Simulation summary

wurtzite gallium mononitride in P63mc, Re_Ga, net spin 1 μB at charge +3 and 2 μB at charge +2 / r²SCAN (remark: such values missed their lab check) / PL band width W(0 K) for electron capture by the +3 state: 0.43 eV
clean α-Al2O3(0001), etch step CH3Cl(g) → CH3 (on 1 O) + Cl (on 1 Al) (CH3Cl breaking its C-Cl bond), 1.37 nm² cell / r²SCAN+rVV10 (remark: not checked against measurements) / ΔE_ads before reaction (negative if bound): -0.96 eV / ΔE from the separated reactants to the product: -1.88 eV
a-HfO2 with an OH site density of 6.7 sites/nm², reaction O-H* + Hf(NMe2)4 → O-Hf(NMe2)3* + HNMe2 (Hf(NMe2)4 = tetrakis(dimethylamido)hafnium) at a full inhibitor layer of 3-hexyne (bound by hexyne + H* → C6H11*; 2.5 per nm²), 1.19 nm² cell / HSE06-D3(BJ)//r²SCAN+rVV10 (remark: not checked against measurements; a surface atom is drawn up, over an unknown barrier; one patch of a glass that a learned potential made) / ΔE_rxn (separated reactants → adsorbed products): 0.05 eV / reaction energy to the fully separated products, referenced to the separated reactants: 0.39 eV
CO2 adsorbed on α-quartz SiO2(0001) with 9.7 geminal silanols per nm², coverage 0.70 per nm², intact / ωB97M-V//r²SCAN+rVV10 (remark: the same calculation in r2SCAN+rVV10 missed its lab check) / adsorption energy E_ads (negative = exothermic): -0.24 eV
a-In–Ga–Zn–O with cation ratio In:Ga:Zn = 4:2:3, Zn atom (bonded to 4 O; 3.28 Å from the defect) at an O vacancy holding two H (charge +2; as one H on metal and a hydroxyl; the missing O was bonded to 4 In; nearest metals In at 2.1 Å, In at 2.3 Å, In at 2.6 Å, In at 2.6 Å and In at 3.3 Å) / r²SCAN (remark: such values missed their lab check; a learned potential made the glass) / C_Q(⁶⁷Zn): -19.1 MHz / asymmetry parameter of the nuclear quadrupole interaction: 0.74
gaseous SiFI2, name: fluorodiiodosilyl radical / PBE0-D3(BJ)//ωB97X-D3(BJ) / adiabatic ionisation potential (AIP): 7.64 eV
Zr at the Σ5 (001) twist grain boundary in fcc Rh, one solute atom per 0.72 nm² / RPBE (remark: the same calculation in r2SCAN missed its lab check) / energy change on moving the solute from a substitutional site in bulk Rh to the most stable segregation site: -0.50 eV
PdCu4 in P42/m, r2SCAN structure / PBEsol + Boltzmann transport with a constant mean free path (remark: not checked against measurements) / relative resistivity change in a transverse magnetic field (orbital effect, averaged over three axes, B times mean free path of 100 T nm): 7.1 % / relative resistivity change in a transverse magnetic field (orbital effect, averaged over three axes, B times mean free path of 1000 T nm): 110 % / longitudinal orbital MR (three-axis average, field × mean free path = 100 T nm): 4.0 % / longitudinal orbital MR (three-axis average, field × mean free path = 1000 T nm): 47 %
SrNi2Sb2 in I4/mmm, r2SCAN structure / LAK + Boltzmann transport with a constant mean free path (remark: not checked against measurements) / relative resistivity change in a transverse magnetic field (orbital effect, averaged over three axes, B times mean free path of 100 T nm): 0.71 % / relative resistivity change in a transverse magnetic field (orbital effect, averaged over three axes, B times mean free path of 1000 T nm): 23 % / longitudinal orbital MR (three-axis average, field × mean free path = 100 T nm): 0.17 % / longitudinal orbital MR (three-axis average, field × mean free path = 1000 T nm): 6.3 %
bcc Mo(110) / I4/mmm Al4Ca(100) junction, listed from the bottom up, matched at 21:3 surface cells, strained by up to 0.8%, each crystal's close-packed rows turned from the last one's by 9° / RPBE (remark: the same calculation in r2SCAN missed its lab check; an idealized interface) / adhesion work of Al4Ca atop Mo: 2.60 J m-2
clean (110) surface of tungsten, reaction AlMe3 → AlMe2* + Me* (AlMe3 = trimethylaluminium) at a full inhibitor layer of (dimethylamino)trimethylsilane (bound by SiMe3(NMe2) → SiC5H14N* + ½ H2; 2.0 per nm²), 1.48 nm² cell, gas at 10 Pa / transition-state theory on r²SCAN+rVV10 (remark: not checked against measurements; the product can fall back, so it assumes a further step that takes 1 s; with estimated vibrations) / log10 of the net turnover frequency in s⁻¹ at 150 °C, neglecting competing reactions: 4.0 / log10 of the net turnover frequency in s⁻¹ at 250 °C, neglecting competing reactions: 0.5 / log10 of the net turnover frequency in s⁻¹ at 350 °C, neglecting competing reactions: -2.0
reactant complex (RC) for the abstraction TiF4(g) + H(g) → TiF3(g) + HF(g), doublet / PBE0-D3(BJ)//ωB97X-D3(BJ) (remark: not checked against measurements) / ΔH(298 K) relative to separated reactants: -0.7 kJ mol⁻¹
SiH2CH2CHCH2* -> SiHCH2CHCH2* + H* on RhSi(011) with the MnP structure, Si-terminated, in the b < a < c setting / RPBE//rev-vdW-DF2 (remark: no saddle was found on the path) / maximum energy along the proposed reaction path, relative to the adsorbed reactant: 0.42 eV
CO2* on CO-precovered Mo(110), 7.1 CO nm⁻², 1.12 nm² cell / rev-vdW-DF2 / net Bader charge of the adsorbate: -1.23 e / work-function difference between the surface with and without the adsorbate: 0.08 eV / highest harmonic wavenumber of the adsorbate: 1279 1/cm
dissociation of adsorbed Cp into adsorbed cyclo[CCHCHCHCH] and an adsorbed H atom on Ir(211) / harmonic transition-state theory on RPBE//rev-vdW-DF2 / log10 k_f(200 °C) in s⁻¹: -1.6 / log10 k_f(300 °C) in s⁻¹: 1.1 / log10 k_f(400 °C) in s⁻¹: 3.0 / base-10 logarithm of the per-site reverse rate constant in s⁻¹ at 300 °C and unit coverages: 4.1
Ag at the Σ7 (111) twist grain boundary in fcc Cu, substituting for Cu, 2.58 solute atoms per nm² / PBEsol + Landauer transport (remark: the same calculation in r2SCAN missed its lab check on pure metals' clean boundaries; the solute changed the boundary's structure; may not be converged) / added area-specific resistance vs. the undoped boundary: 0.016 fΩ m² / area-specific resistance: 0.122 fΩ m² / average electron reflection coefficient: 12.0 % / Landauer conductance divided by cross-sectional area: 0.9808 ×10¹⁵ S/m²
dissociative (e,2e) ionization of gas-phase Al(SiH3)3 to SiH3⁺ and neutral Al(SiH3)2 / CCSD(T)//ωB97X-D3(BJ) (remark: not checked against measurements) / reaction threshold energy from thermochemistry at 0 K: 10.97 eV
solid Hf(C11H19O2)4 (C11H19O2 has SMILES CC(C)C(=O)C=C([O-])CC(C)(C)C), molecular crystal, space group C2/c, 2 formula units per primitive cell / rev-vdW-DF2 / average Hf–O bond length: 2.177 Å / shortest intermolecular hydrogen–hydrogen contact distance: 2.26 Å / shortest non-bonded C...H distance between molecules: 2.90 Å / shortest intermolecular carbon–carbon contact distance: 3.58 Å
freestanding (111)-oriented ZrO2 thin film 5 cation layers thick, cut from the ferroelectric orthorhombic Pca2_1 phase, polar axis c, at +3% biaxial strain, with 1 × (OH⁻ added on the positive face and H⁺ added on the negative face) per 49 Å² cell / r²SCAN+rVV10 (remark: not checked against measurements) / average bond distance in metal layer 1 counting from the positively polarised surface: 2.136 Å / average bond distance in metal layer 2 counting from the positively polarised surface: 2.154 Å / average bond distance in metal layer 3 counting from the positively polarised surface: 2.159 Å / average bond distance in metal layer 4 counting from the positively polarised surface: 2.158 Å / average bond distance in metal layer 5 counting from the positively polarised surface: 2.133 Å
amorphous InGaZnO4 with a low mass density of 5.24 g cm⁻³, O atom (bonded to 2 In, 1 Ga and 1 Zn; 3.97 Å from the defect) at interstitial H (charge +1; as a hydroxyl; nearest metals Zn at 2.5 Å, Zn at 2.6 Å, Zn at 2.6 Å, In at 2.7 Å and In at 3.2 Å) / r²SCAN (remark: not checked against measurements; a learned potential made the glass; includes a lasting rearrangement of the glass; without the cell's charged background, about 0.2 eV higher per unit of positive charge; with the core hole its sign may differ) / initial-state O 1s core-level shift (CLS) from the mean O binding energy in the defect-free film: -0.02 eV / ΔE_B(O 1s, initial state) with respect to the same site in the defect-free cell: -0.11 eV
polar Pca2_1 Hf0.5Zr0.5O2(001) slab between the (110) faces of two molybdenum electrodes shorted together, 8 cation planes thick, ordered alloy, bcc Mo strained to fit the film, abrupt single-domain model, polarization counted from cubic fluorite, with Ta in place of all the outermost cations and 1/2 O added for each outermost cation at its top interface, at the top electrode / PBEsol on r²SCAN+rVV10 geometries (remark: the same calculation in r2SCAN+rVV10 missed its lab check; includes any change in the interface's bonding) / electron barrier with polarization pointing away from the electrode minus that with it pointing toward the electrode: 0.71 eV
Pca2₁ ZrO2 with 6.25% Al on cation sites, compensated by vacancies on 1.56% of O sites, clamped to the polar phase's (111) plane at 0% biaxial strain, in its own lowest orientation, one quasi-random Zr30Al2O63 cell / r²SCAN (remark: not checked against measurements) / calculated E_g (counting any defect levels): 4.06 eV
SiHOH adsorbed on Si-terminated hexagonal MoSi2(10-11) / RPBE//rev-vdW-DF2 (remark: the same calculation in rev-vdW-DF2 missed its lab check) / ΔE_f (vs. H2O(g), SiH4(g), H2(g)): -1.06 eV
SiPh(OMe)3 adsorbed on bare RuO2(110), coverage 0.85 per nm², intact / r²SCAN+rVV10 (remark: the slab's magnetism is unchecked; the slab's magnetism is probably much exaggerated; at best metastable, as a reacted form is lower in r2SCAN+rVV10) / length of the shortest adsorbate-to-surface O-Ru bond: 2.19 Å / largest-magnitude change in Si-O bond length on adsorption (signed): 0.052 Å / largest-magnitude change in C-O bond length on adsorption (signed): 0.035 Å / largest-magnitude change in Si-C bond length on adsorption (signed): -0.013 Å